Simulation summary

Q: What does PBEsol give for NbTaSb2 [No. 1] (P1 ordered phase, 56% dissimilar pairs)?
A: The average volume per atom is 21 Å³ per atom.

Task: estimate the PBE result for RhAl5 [R-3c].
Answer: computed band gap Eg 0.0 eV

Q: What does WC give for CaCdZn [Ima2] (+3% biaxial strain in the (001) plane)?
A: The DOS within ~0.2 eV of EF is 0.609 states/eV per atom.

Q: What does r²SCAN give for Cd2SSe [No. 166] (remark: doubtful: it includes the strain energy of another functional's geometry)?
A: The ΔHf is -0.7 eV atom⁻¹.

Task: estimate the PBEsol result for TiZrSi2O8 [No. 6].
Answer: ΔHf -3.0 eV atom⁻¹

Q: What does PBEsol give for SnSiO4 [No. 5] (-0.75% uniaxial deformation along [010])?
A: The computed band gap Eg is 3.0 eV.

Q: What does rev-vdW-DF2 give for SbBN2 [No. 59]?
A: The lattice constant a is 2.716 Å, the lattice constant b is 4.743 Å, the lattice constant c is 7.244 Å, the density is 5.716 g/cm3, the mean nearest-neighbour distance is 1.638 Å and the minimum first-shell distance around B is 1.470 Å.

Q: What does PBEsol give for TiZrBa2O6 [No. 123] (remark: doubtful: it includes the strain energy of another functional's geometry)?
A: The ΔHf is -3.3 eV atom⁻¹.